Simulation summary

thermal AB-cycle ALD of CoSi2 (A = CoCl2, B = SiH3N(CH3)2) on Co/Si-terminated CoSi2(110), doses: 10 Pa for 2 s then 100 Pa for 10 s, with 5 s purges | a mean-field microkinetic model on r2SCAN+rVV10//rev-vdW-DF2 (worse than guessing on published processes) (remark: this model missed its lab check; growth may be false or begin too cold, as the functionals may put it too far downhill; growth from the precursor alone may be false; some by-products' volatility is assumed; saturation is unsure, as dense layers rebuild the surface; self-limited growth, with solid C favoured; the amount may depend on the film's assumed reach) | net number of Co atoms deposited per unit area per cycle at 300 °C: 28 atoms/nm² | net number of Si atoms deposited per unit area per cycle at 300 °C: 42 atoms/nm²